First-principles data

1. NiNb₂S₆ [#12]: r²SCAN+rVV10 mean spacing of the layers 5.885 Å
2. NbW₂MoS₈ [#6]: r2SCAN density of states within about 0.4 eV of the Fermi level 0.265 states/eV per atom
3. Ba2LaTaO6 [R-3], Te substituting for Ta, 1 in 4: MS-PBEl (remark: doubtful) net spin moment of the cell 0.481 μB, largest spin moment on one atom 0.095 μB
4. CuGe₂As₃ [#44], (100) face, 7.9 Å slab: r²SCAN+SOC surface energy 0.69 J/m²
5. ordered Mg₀.₂Hg₀.₆Zn₀.₂Te [#160]: MACE-MPA-0+D3(BJ) (machine-learned potential) elastic constant C44 11.67 GPa, Poisson's ratio (Hill average) 0.350, longitudinal speed of sound in a polycrystal 3.006 km/s, transverse speed of sound in a polycrystal 1.442 km/s, elastic Debye temperature 149.8 K
6. ordered Ca₂AgIn₀.₅Ga₀.₅ [#166]: PBEsol density of states within about 0.4 eV of the Fermi level 0.632 states/eV per atom
7. Li5NBr2 [Immm], (010) surface, 9.0 Å film: PBEsol surface energy 0.41 J/m²
8. GeS2 [Fdd2], (100) surface, 6.4 Å film: HSE06 ionization potential 6.18 eV
9. Ba₃ScBi₂O₉ [#164]: optB88-vdW density of states within about 0.4 eV of the Fermi level 0.104 states/eV per atom
10. BaYIn₂ [#123], (110) face, 13.8 Å slab: r²SCAN+SOC surface energy 0.67 J/m²
11. LaRhSiN [P4/nmm]: SevenNet-l3i5 (machine-learned potential) bulk modulus 146 GPa
12. ordered Hf₀.₂Zr₀.₄Ti₀.₄N [#71], (001) face, 15.6 Å slab: PBEsol (remark: doubtful) density of states within about 0.2 eV of the Fermi level 0.458 states/eV per atom